According to MACE-MPA-0 (machine-learned potential), MnInSi [Pnma] (remark: doubtful: it relaxed to a cell whose proportions differ from the given one's by over 8%; without LO-TO splitting) has a highest Γ-point phonon frequency of 328 cm⁻¹.

At the PBEsol level, SrPbBi$_{2}$ [P4/mmm, no. 123] (remark: without LO-TO splitting) shows a highest Γ-point phonon frequency of 124 cm⁻¹.

At the PBEsol level, double perovskite Cs2AgAsCl6 [Fm-3m] (on the lattice of Cs2AgSbCl6) (remark: without LO-TO splitting) shows a highest Γ-point phonon frequency of 237 cm⁻¹.

According to PET-OMat-S (machine-learned potential), Cr$_{4}$NbGa$_{3}$ [I4/mmm, no. 139] (remark: without LO-TO splitting) has a highest Γ-point phonon frequency of 262 cm⁻¹.

At the rigid-ion Morse (force field) level, BaCaSnO$_{4}$ [Cmc2$_{1}$, no. 36] (remark: without LO-TO splitting) shows a highest Γ-point phonon frequency of 853 cm⁻¹.

According to PBEsol, Sr$_{2}$TiPbO$_{6}$ [R-3, no. 148] (remark: without LO-TO splitting) has a highest Γ-point phonon frequency of 724 cm⁻¹.

According to r²SCAN, half-Heusler MgCuSb [F-43m, no. 216] (-1.5% (001) biaxial strain) (remark: without LO-TO splitting) has a highest Γ-point phonon frequency of 227 cm⁻¹.

At the MACE-MPA-0+D3(BJ) (machine-learned potential) level, Pd$_{4}$Te$_{3}$SeBr$_{8}$ [Cm, no. 8] (remark: without LO-TO splitting) shows a highest Γ-point phonon frequency of 212 cm⁻¹.